crystal  symmetry  theory  calculated direct gap Eg,dir [eV]
scandium gallium bismuth sulfide ScGaBi₂S₆  #6  DFT-LDA  0.889
rubidium lanthanum oxide RbLaO₂  #166  DFT (PBEsol)  3.350
yttrium potassium selenide YKSe₂  #164  DFT (PBEsol)  2.364
BaTiAs₂O₈  #12  DFT-LDA  2.553